r²SCAN run on Zr at the coincidence-site interface formed by joining Cu(111) to Ru(0001), areal solute density 1/0.72 nm⁻², commensurate 13:12 surface cells, θ = 16.1°, ε(Ru) = -2.7%, -2.7% (remark: this method missed its lab check; an idealized interface, with no sites tried inside the Ru; the conductor would break within itself first) finished: Rice-Wang change in the work of separation per solute atom (negative if embrittling) (solute on the Ru fracture surface) = 0.14 eV, change in the work of separation per area (solute on the Ru fracture surface) = 0.03 J/m²
PBEsol run on rocksalt-structured AlN with 12.5% of its cation sites taken by Mg and 12.5% by Si, no applied stress, one SQS realization with cell contents Al36Mg6Si6N48 (remark: not checked against measurements) finished: lattice constant a = 4.055 Å
r²SCAN run on a Si dangling bond (backed by three Si) near the interface of Al2O3 on Si(001), 0.6 Å into the Si from interface 2, the lower (001) face of Si against Al2O3 (remark: one site in one model; the same calculation in HSE06 failed its lab check) finished: transition level above valence band of Si (0/-1) = 0.50 eV
rev-vdW-DF2//r2SCAN+rVV10 run on HF adsorbed on α-quartz SiO2(0001) with 9.7 × 10¹⁴ geminal silanols per cm², undissociated, 0.70 molecules/nm² (remark: the same calculation in r2SCAN+rVV10 missed its lab check) finished: adsorption energy (negative if bound) = -0.55 eV
ωB97M-V//PBE0-D3(BJ) run on gas-phase reaction [B(nPr)3]2 → 2 B(nPr)3 (remark: not checked against measurements; the dimer is a loose pair) finished: dissociation enthalpy at 298 K = 37.7 kJ/mol, Gibbs energy of reaction at 298 K and 1 bar = -18 kJ/mol, Gibbs energy of reaction at 500 K and 1 bar = -60 kJ/mol, Gibbs energy of reaction at 700 K and 1 bar = -102 kJ/mol
RPBE//rev-vdW-DF2 run on reaction CuCl* → Cu* + Cl* on Al-terminated θ-CuAl2(001) precovered with 15.7 Al per nm², cell cross-section 1.46 nm^2 (remark: the surface itself rearranges; an adsorbed state may be short-lived; it may split as it lands) finished: activation barrier from the adsorbed reactant = 0.05 eV
HSE06 on r2SCAN geometries run on SiGe (space group F-43m) doped with Al to 1.5×10²¹ cm⁻³ (6.25% substitution of Ge), ordered alloy, periodic dopants in charge state q = 0, undoped lattice parameters from r2SCAN, w/o SOC (remark: not checked against measurements) finished: energy of the conduction valley at L relative to the band edge (undoped host) = 0.426 eV, change on doping in the energy of the conduction valley at L relative to the band edge = 0.074 eV
r2SCAN (VASP) run on BP (space group F-43m), substitutional Al solute on the B site at a coherent (111) twin boundary, rotational twin, charge state 0 (remark: not checked against measurements) finished: segregation energy (on the site nearest the fault plane, negative if bound) = -0.095 eV, segregation energy (on the lowest site near the fault, negative if bound) = -0.106 eV